* TaMo3Se8 (Pm, No. 6), sheet, layer count 1: MACE-MPA-0 (machine-learned potential) (remark: doubtful: it includes the strain energy of another functional's geometry) enthalpy of formation -0.72 eV/atom
* Mg4TeS3O16 (P-43m, No. 215): SevenNet-l3i5 (machine-learned potential) enthalpy of formation -1.77 eV/atom
* Y3Ir2RhZn3 (P-62m, No. 189): LDA (remark: doubtful: it includes the strain energy of another functional's geometry) enthalpy of formation -0.68 eV/atom
* CsKLi2Cd2O4 (Cm, No. 8): SevenNet-l3i5 (machine-learned potential) enthalpy of formation -1.33 eV/atom
* FeNi5 (P4/mmm, No. 123): HSE (remark: doubtful: it includes the strain energy of another functional's geometry) enthalpy of formation -0.05 eV/atom
* Cu2InSn (Pmc2_1, No. 26): GGA-PBEsol enthalpy of formation 0.01 eV/atom
* CaHfIr (P4/nmm, No. 129): PET-OMat-S (machine-learned potential) enthalpy of formation -0.65 eV/atom
* Zr4Mo4Si3Ge (Pm, No. 6): GGA-PBEsol enthalpy of formation -0.75 eV/atom
* Zr2RuOsFe2Sn2 (P-42m, No. 111): r2SCAN+rVV10 enthalpy of formation -0.27 eV/atom
* Sr4ZnIn (P4/mmm, No. 123): r²SCAN enthalpy of formation -0.26 eV/atom
* SnSi2Ge3 (C222_1, No. 20): rVV10 enthalpy of formation 0.07 eV/atom
* MnRuSe2 (P-4m2, No. 115), sheet, layer count 1: rVV10 enthalpy of formation -0.09 eV/atom
* Pd8Zn2Sb (C2/m, No. 12): vdW-DF-cx (remark: doubtful: it includes the strain energy of another functional's geometry) enthalpy of formation -0.36 eV/atom
* RhCu5 (C2/m, No. 12): GAM (remark: doubtful: it includes the strain energy of another functional's geometry) enthalpy of formation 0.04 eV/atom
* Sc6Ru4Ir (Imm2, No. 44): BEEF-vdW enthalpy of formation -0.58 eV/atom
* Rb2Li2ThO4 (C2/m, No. 12): r2SCAN+D3(BJ)-ATM enthalpy of formation -2.52 eV/atom